Computed values

Q: What does PET-MAD give for a (010)-oriented surface of FeMnSi2 [P21]?
A: The ΔE_ads of undissociated NH3 (relaxed and computed with an ML potential) is -1.41 eV.

Q: What does PET-MAD give for a (130)-oriented surface of V3AsN [Cmcm]?
A: The ΔE_ads of undissociated NH3 (relaxed and computed with an ML potential) is -1.06 eV.